* AlGa₃N₃As (P3m1, no. 156): PBEsol density of states within about 0.4 eV of the Fermi energy 0.139 states/eV per atom
* FeYO₃ (Pm3̄m, no. 221): r2SCAN (remark: doubtful) formation energy from the elements -2.47 eV atom⁻¹
* Re₂S₃Se, sheet: r2SCAN (remark: doubtful) workfunction 4.41 eV
* TiSi₅C₆ (P3m1, no. 156), uniaxially strained by -0.5% along [112̄0]: PBEsol strain energy 0.374 meV atom⁻¹, σ (uniaxial, tension positive) -2.020 GPa
* NbN (Fm3̄m, no. 225), external pressure of 2.5 GPa: r2SCAN theoretical band gap 0.00 eV [experiment: NbN (δ, cubic, Fm-3m) at ambient pressure: band gap 0 eV (a metal, no gap)]
* NiCo₂Fe₃ (P4/mmm, no. 123): PBE density of states within about 0.2 eV of the Fermi energy 1.027 states/eV per atom, spin polarization near the Fermi level -73.05 %, largest local spin magnetic moment μ_spin 2.762 Bohr magnetons
* NbInPb₂O₆ (P4/mmm, no. 123): PBEsol+U me* 0.42 m_0
* Pb3CdSeTe3 (Pmmm), -1.2% uniaxial strain along [010]: PBE σ (uniaxial, tension positive) -1.346 GPa
* Y2AlN3 (C2/m): PBE mean atomic volume 13.2 Å³ per atom
* Mo2Si5C7 (R3m), +1% biaxial strain in the (0001) plane: PBEsol strain component in the direction normal to (0001) -0.500 %
* Y2Mn2O7 (Fd-3m), +1% biaxial strain in the (110) plane: PBEsol density ρ 5.478 g/cm3, nearest-neighbor distance averaged over all atoms 1.971 Å, distance from manganese to the closest atom in its first coordination shell 1.898 Å, maximum first-shell bond length around manganese 1.922 Å, strain component in the direction normal to (110) -0.710 %
* Co₄WTi (F4̄3m, no. 216): MACE-MPA-0 (machine-learned potential) shear modulus (VRH average) 80.85 GPa, Young's modulus E in the Hill approximation 214.8 GPa, elastic stiffness coefficient c11 299.8 GPa, elastic stiffness coefficient c12 162.9 GPa, elastic stiffness coefficient c44 90.37 GPa